First-principles data

AlF/Ru(0001), 1.02 nm² cell by optB88-vdW//rev-vdW-DF2 (remark: not checked against measurements; lies above a mixture of thinner and denser layers in rev-vdW-DF2) -> mean adsorption energy per adsorbate (negative if bound) (3.9 per nm²) -3.13 eV, mean adsorption energy per adsorbate (negative if bound) (5.9 per nm²) -3.10 eV, mean adsorption energy per adsorbate (negative if bound) (9.8 per nm²) -3.15 eV
PF₃ adlayer on the Ni/Si-terminated NiSi(111) surface, 1.16 nm² cell by r2SCAN+rVV10//rev-vdW-DF2 (remark: not checked against measurements; the surface itself rearranges; at best metastable in rev-vdW-DF2; a forced packing, past saturation) -> mean adsorption energy per adsorbate (negative if bound) (6.0 per nm²) -0.57 eV
an adlayer of CO on Mo/N-terminated β-Mo2N(001), 1.08 nm² cell by rev-vdW-DF2 (remark: not checked against measurements; the surface itself rearranges; at best metastable in rev-vdW-DF2) -> mean adsorption energy per adsorbate (negative if bound) (14.8 per nm²) -1.09 eV
an adlayer of NO on Al-terminated RuAl(100), 1.07 nm² cell by rev-vdW-DF2 (remark: not checked against measurements) -> mean adsorption energy per adsorbate (negative if bound) (0.9 per nm²) -3.30 eV, mean adsorption energy per adsorbate (negative if bound) (1.9 per nm²) -3.33 eV
CH₃/Mo(110), 1.12 nm² cell by rev-vdW-DF2 (remark: at best metastable in rev-vdW-DF2; a forced packing, past saturation) -> mean adsorption energy per adsorbate (negative if bound) (12.5 per nm²) -1.58 eV
AlCl/Rh(211), 1.07 nm² cell by optB88-vdW//rev-vdW-DF2 (remark: not checked against measurements) -> mean adsorption energy per adsorbate (negative if bound) (0.9 per nm²) -3.96 eV, mean adsorption energy per adsorbate (negative if bound) (2.8 per nm²) -3.94 eV, mean adsorption energy per adsorbate (negative if bound) (4.7 per nm²) -3.82 eV, mean adsorption energy per adsorbate (negative if bound) (7.5 per nm²) -3.74 eV, mean adsorption energy per adsorbate (negative if bound) (9.4 per nm²) -3.64 eV, mean adsorption energy per adsorbate (negative if bound) (11.2 per nm²) -3.37 eV
1,3-cyclohexadiene overlayer on iridium(111), 1.61 nm² cell, chd: 1,3-cyclohexadiene by r2SCAN+rVV10//rev-vdW-DF2 (remark: not checked against measurements; a forced packing, past saturation) -> mean adsorption energy per adsorbate (negative if bound) (3.1 per nm²) -2.05 eV, mean adsorption energy per adsorbate (negative if bound) (5.0 per nm²) -0.68 eV
Si-terminated TaSi₂(10-12) with an adlayer of NO, 1.53 nm² cell by RPBE//rev-vdW-DF2 (remark: not checked against measurements; the surface itself rearranges) -> mean adsorption energy per adsorbate (negative if bound) (0.7 per nm²) -2.05 eV, mean adsorption energy per adsorbate (negative if bound) (2.6 per nm²) -1.88 eV, mean adsorption energy per adsorbate (negative if bound) (3.9 per nm²) -1.79 eV, mean adsorption energy per adsorbate (negative if bound) (7.9 per nm²) -1.58 eV
Al-terminated Al₃Ti(110) with an adlayer of AlCl, 1.4 nm² cell by r2SCAN+rVV10//rev-vdW-DF2 (remark: not checked against measurements; at best metastable in rev-vdW-DF2; lies above a mixture of thinner and denser layers in rev-vdW-DF2) -> mean adsorption energy per adsorbate (negative if bound) (4.3 per nm²) -2.42 eV
Si-terminated CoSi₂(111) with an adlayer of PF₃, 1.12 nm² cell by RPBE//rev-vdW-DF2 (remark: not checked against measurements; at best metastable in rev-vdW-DF2) -> mean adsorption energy per adsorbate (negative if bound) (5.4 per nm²) 0.33 eV
NO* on Al-terminated θ-CuAl₂(001), 1.46 nm² cell by r2SCAN+rVV10//rev-vdW-DF2 (remark: not checked against measurements; lies above a mixture of thinner and denser layers in rev-vdW-DF2) -> mean adsorption energy per adsorbate (negative if bound) (2.7 per nm²) -3.40 eV
CH₃/Pt(111), 1.29 nm² cell by rev-vdW-DF2 -> mean adsorption energy per adsorbate (negative if bound) (10.1 per nm²) -1.86 eV, mean adsorption energy per adsorbate (negative if bound) (10.9 per nm²) -1.71 eV
CH₃ adsorbed on Ni-terminated δ-Ni₂Si(100) (axes b < a < c), 1.05 nm² cell by rev-vdW-DF2 (remark: not checked against measurements; the surface itself rearranges; at best metastable in rev-vdW-DF2; may be far too high, as forms that rebuild the surface were set aside) -> mean adsorption energy per adsorbate (negative if bound) (12.4 per nm²) -1.29 eV
an adlayer of NH3 on W(110), 1.14 nm² cell by r2SCAN+rVV10//rev-vdW-DF2 (remark: at best metastable in rev-vdW-DF2; the program warned about an electronic state) -> mean adsorption energy per adsorbate (negative if bound) (8.8 per nm²) -0.63 eV
CO adsorbed on Si-terminated tetragonal MoSi₂(112), 1.24 nm² cell by r2SCAN+rVV10//rev-vdW-DF2 (remark: not checked against measurements; at best metastable in rev-vdW-DF2; lies above a mixture of thinner and denser layers in rev-vdW-DF2) -> mean adsorption energy per adsorbate (negative if bound) (12.9 per nm²) -0.44 eV
CO adsorbed on Si-terminated tetragonal WSi₂(112), 1.24 nm² cell by RPBE//rev-vdW-DF2 (remark: not checked against measurements; at best metastable in rev-vdW-DF2; lies above a mixture of thinner and denser layers in rev-vdW-DF2) -> mean adsorption energy per adsorbate (negative if bound) (3.2 per nm²) -0.23 eV
AlF adlayer on the Al/Ni-terminated NiAl(110) surface, 0.94 nm² cell by r2SCAN+rVV10//rev-vdW-DF2 (remark: not checked against measurements; lies above a mixture of thinner and denser layers in rev-vdW-DF2) -> mean adsorption energy per adsorbate (negative if bound) (4.3 per nm²) -2.74 eV, mean adsorption energy per adsorbate (negative if bound) (6.4 per nm²) -2.85 eV, mean adsorption energy per adsorbate (negative if bound) (11.7 per nm²) -2.82 eV
C₆H₆ overlayer on C54 TiSi₂(131) (mixed Si/Ti termination, a < b < c), 1.84 nm² cell by rev-vdW-DF2 (remark: not checked against measurements) -> mean adsorption energy per adsorbate (negative if bound) (0.5 per nm²) -1.47 eV, mean adsorption energy per adsorbate (negative if bound) (1.1 per nm²) -1.45 eV, mean adsorption energy per adsorbate (negative if bound) (1.6 per nm²) -1.23 eV, mean adsorption energy per adsorbate (negative if bound) (2.2 per nm²) -1.09 eV, mean adsorption energy per adsorbate (negative if bound) (2.7 per nm²) -0.99 eV
CH₃/Ni(111), 0.85 nm² cell by optB88-vdW//rev-vdW-DF2 (remark: not checked against measurements) -> mean adsorption energy per adsorbate (negative if bound) (1.2 per nm²) -2.07 eV, mean adsorption energy per adsorbate (negative if bound) (3.5 per nm²) -2.04 eV, mean adsorption energy per adsorbate (negative if bound) (4.7 per nm²) -2.02 eV, mean adsorption energy per adsorbate (negative if bound) (5.9 per nm²) -1.97 eV, mean adsorption energy per adsorbate (negative if bound) (7.1 per nm²) -1.92 eV, mean adsorption energy per adsorbate (negative if bound) (8.3 per nm²) -1.89 eV
an adlayer of C2H4 on Si-terminated IrSi(011) (axes b < a < c), 1.57 nm² cell by RPBE//rev-vdW-DF2 (remark: not checked against measurements; at best metastable in rev-vdW-DF2; a forced packing, past saturation) -> mean adsorption energy per adsorbate (negative if bound) (7.0 per nm²) 0.30 eV
AlF adsorbed on Al-terminated γ-TiAl(110), 1.37 nm² cell by rev-vdW-DF2 (remark: not checked against measurements; at best metastable in rev-vdW-DF2) -> mean adsorption energy per adsorbate (negative if bound) (11.7 per nm²) -1.89 eV
CH₃ adlayer on the Si/Ti-terminated Ti₅Si₃(0001) surface, 1.44 nm² cell by r2SCAN+rVV10//rev-vdW-DF2 (remark: not checked against measurements; the surface itself rearranges; at best metastable in rev-vdW-DF2; run without spin, with rev-vdW-DF2's change with spin added; the program warned about an electronic state) -> mean adsorption energy per adsorbate (negative if bound) (12.5 per nm²) -1.28 eV